{"formula": "CaGa2Se2S2", "sg": "Cccm", "xc": "DFT (r2SCAN)", "V/N [Å3/atom]": 23.9}
{"formula": "MgBr2", "sg": "R-3m", "experiment": "MgBr2 (P-3m1): density 3.72 g/cm³ (given as specific gravity), cohesive energy 214 kcal/mol (298 K)", "xc": "r2SCAN+rVV10", "ρ_calc [g/cm³]": 3.84, "signed distance to the hull of all other phases (positive above) [meV/atom]": -928, "cohesive energy [eV atom⁻¹]": 3.30}
{"formula": "As2 Au3 Na3", "sg": "R-3m", "xc": "DFT (r2SCAN)", "V/N [Å3/atom]": 22.9}
{"formula": "La4 O5 Te1", "sg": "P-3m1", "xc": "a calculation of effective masses (r2SCAN on HSE06's structure, without spin-orbit coupling)", "mh* along the lightest direction [mₑ]": 0.55, "splitting between the top two valence bands at the VBM [eV]": 0.00, "minimum CB to CB+1 separation ΔE_min around the CBM [eV]": 0.29, "closest approach in energy of the top valence band to the next lower band around the VBM [eV]": 0.00}